Q: What does r2SCAN+rVV10 give for GeSiS$_3$ (P2$_1$/c)?
A: The largest phonon frequency in the Brillouin zone is 626 1/cm, the frequency of the highest longitudinal optical (LO) mode at the Γ point is 625 1/cm, the mean phonon frequency is 254 1/cm, the Θ$_D$ from the first moment of the phonon DOS is 487 K, the maximum phonon gap width Δω$_{max}$ is 54 1/cm and the ZPE is 47.2 meV/atom.